Computed values

r2SCAN+rVV10 with HSE06 band edges run on Al2SbAs [P-4m2], N at an interstitial site (N_i), alloy with an ordered atomic arrangement (remark: a lower state may be missing) finished: zero phonon line (electron capture at charge +1) = 0.98 eV, relaxation energy (electron capture at charge +1) = 0.40 eV, mean phonon energy (electron capture at charge +1) = 25 meV, lower bound on the Huang Rhys factor (electron capture at charge +1) = 16.0, classical barrier to nonradiative capture (electron capture at charge +1) = 0.21 eV, emission width at 300 K (electron capture at charge +1) = 0.35 eV
HSE06 run on GaAlSb2 [P-4m2], substitutional Pb on the Ga site (PbGa), alloy with an ordered atomic arrangement (remark: not converged with the cell's size; this method missed its lab check on levels) finished: zero phonon line (hole capture at charge 0) = 0.90 eV, relaxation energy (hole capture at charge 0) = 0.14 eV, mean phonon energy (hole capture at charge 0) = 20 meV, lower bound on the Huang Rhys factor (hole capture at charge 0) = 7.3, classical barrier to nonradiative capture (hole capture at charge 0) = 0.98 eV, emission peak if radiative (hole capture at charge 0) = 0.75 eV
r2SCAN+rVV10 with HSE06 band edges run on orthorhombic Sb2Se3 [Pnma], Au on Sb's site, on the 4c site with 6 Se neighbours at a mean 2.95 Å (remark: a charge may not be stable) finished: zero phonon line (hole capture at charge -2) = 0.74 eV, relaxation energy (hole capture at charge -2) = 0.32 eV, classical barrier to nonradiative capture (hole capture at charge -2) = 0.14 eV
DD-RSH-CAM run on luzonite Ga3AlAs4 [P-43m], substitutional Fe on the Al site (FeAl), alloy with an ordered atomic arrangement (remark: this method missed its lab check on levels) finished: zero phonon line (electron capture at charge 0) = 1.37 eV, relaxation energy (electron capture at charge 0) = 0.11 eV, emission peak if radiative (electron capture at charge 0) = 1.26 eV, emission width at 300 K (electron capture at charge 0) = 0.18 eV
HSE06 run on rhombohedral barium titanate [R3m], Pt at an interstitial site (Pt_i) (remark: a lower state may be missing; this method missed its lab check on levels) finished: zero phonon line (electron capture at charge +3) = 3.19 eV, relaxation energy (electron capture at charge +3) = 0.87 eV, mean phonon energy (electron capture at charge +3) = 73 meV, lower bound on the Huang Rhys factor (electron capture at charge +3) = 11.9, classical barrier to nonradiative capture (electron capture at charge +3) = 1.55 eV, emission peak if radiative (electron capture at charge +3) = 2.32 eV
DD-RSH-CAM run on zincblende aluminum phosphide, substitutional Pd on the Al site (PdAl) finished: zero phonon line (electron capture at charge 0) = 1.31 eV, relaxation energy (electron capture at charge 0) = 0.26 eV, mean phonon energy (electron capture at charge 0) = 39 meV, lower bound on the Huang Rhys factor (electron capture at charge 0) = 6.8, classical barrier to nonradiative capture (electron capture at charge 0) = 1.04 eV, emission peak if radiative (electron capture at charge 0) = 1.05 eV
DD-RSH-CAM run on Zn4SeS3 [P-43m], Bi on Se's site, an ordered alloy (remark: this method missed its lab check on levels) finished: zero phonon line (hole capture at charge -1) = 1.94 eV, relaxation energy (hole capture at charge -1) = 0.48 eV, mean phonon energy (hole capture at charge -1) = 29 meV, lower bound on the Huang Rhys factor (hole capture at charge -1) = 16.6, classical barrier to nonradiative capture (hole capture at charge -1) = 1.13 eV, emission peak if radiative (hole capture at charge -1) = 1.47 eV
r2SCAN with HSE06 band edges run on Ga3AlP4 [P-43m], F on P's site, an ordered alloy finished: zero phonon line (electron capture at charge +2) = 1.16 eV, relaxation energy (electron capture at charge +2) = 0.22 eV, mean phonon energy (electron capture at charge +2) = 23 meV, lower bound on the Huang Rhys factor (electron capture at charge +2) = 9.7, classical barrier to nonradiative capture (electron capture at charge +2) = 1.00 eV, emission width at 300 K (electron capture at charge +2) = 0.26 eV
HSE06 run on Al7BN8 [Cm], substitutional Bi on the B site (BiB), alloy with an ordered atomic arrangement finished: zero phonon line (electron capture at charge +1) = 3.12 eV, relaxation energy (electron capture at charge +1) = 0.72 eV, mean phonon energy (electron capture at charge +1) = 83 meV, lower bound on the Huang Rhys factor (electron capture at charge +1) = 8.7, classical barrier to nonradiative capture (electron capture at charge +1) = 2.00 eV, emission peak if radiative (electron capture at charge +1) = 2.40 eV
HSE06 run on 2H-molybdenum diselenide [P63/mmc], substitutional Pb on the Mo site (PbMo) (remark: a less sure level) finished: zero phonon line (electron capture at charge 0) = 0.89 eV, relaxation energy (electron capture at charge 0) = 0.02 eV, emission peak if radiative (electron capture at charge 0) = 0.87 eV, emission width at 300 K (electron capture at charge 0) = 0.08 eV
r2SCAN with HSE06 band edges run on tetragonal zirconia, substitutional Co on the Zr site (CoZr) (remark: this method missed its lab check on levels) finished: zero phonon line (electron capture at charge -1) = 3.21 eV, relaxation energy (electron capture at charge -1) = 0.97 eV, mean phonon energy (electron capture at charge -1) = 59 meV, lower bound on the Huang Rhys factor (electron capture at charge -1) = 16.5, classical barrier to nonradiative capture (electron capture at charge -1) = 1.29 eV, emission width at 300 K (electron capture at charge -1) = 0.63 eV
HSE06 run on alpha-niobium dioxide, Na at an interstitial site (Na_i) (remark: a lower state may be missing; this method missed its lab check on levels) finished: zero phonon line (hole capture at charge 0) = 1.22 eV, relaxation energy (hole capture at charge 0) = 0.35 eV, mean phonon energy (hole capture at charge 0) = 75 meV, lower bound on the Huang Rhys factor (hole capture at charge 0) = 4.7, classical barrier to nonradiative capture (hole capture at charge 0) = 0.53 eV, emission peak if radiative (hole capture at charge 0) = 0.87 eV
HSE06 run on GaAl3P4 [P-43m], Pb on Al's site, an ordered alloy (remark: a lower state may be missing; this method missed its lab check on levels) finished: zero phonon line (hole capture at charge 0) = 1.88 eV, relaxation energy (hole capture at charge 0) = 0.26 eV, mean phonon energy (hole capture at charge 0) = 40 meV, lower bound on the Huang Rhys factor (hole capture at charge 0) = 6.5, classical barrier to nonradiative capture (hole capture at charge 0) = 2.50 eV, emission peak if radiative (hole capture at charge 0) = 1.62 eV
HSE06 run on cubic Sc2O3 [Ia-3], interstitial Ti (remark: a lower state may be missing; this method missed its lab check on levels) finished: zero phonon line (hole capture at charge +2) = 3.13 eV, relaxation energy (hole capture at charge +2) = 1.09 eV, emission peak if radiative (hole capture at charge +2) = 2.04 eV, emission width at 300 K (hole capture at charge +2) = 0.69 eV
DD-RSH-CAM run on MgZn3Se4 [P-43m], substitutional Re on the Zn site (ReZn), alloy with an ordered atomic arrangement finished: zero phonon line (hole capture at charge 0) = 1.49 eV, relaxation energy (hole capture at charge 0) = 0.49 eV, mean phonon energy (hole capture at charge 0) = 22 meV, lower bound on the Huang Rhys factor (hole capture at charge 0) = 21.8, classical barrier to nonradiative capture (hole capture at charge 0) = 0.51 eV, emission peak if radiative (hole capture at charge 0) = 1.00 eV
DD-RSH-CAM run on HfSiO4 [I41/amd], Pd on Si's site finished: zero phonon line (hole capture at charge -2) = 4.54 eV, relaxation energy (hole capture at charge -2) = 1.18 eV, mean phonon energy (hole capture at charge -2) = 70 meV, lower bound on the Huang Rhys factor (hole capture at charge -2) = 16.9, classical barrier to nonradiative capture (hole capture at charge -2) = 2.39 eV, emission peak if radiative (hole capture at charge -2) = 3.36 eV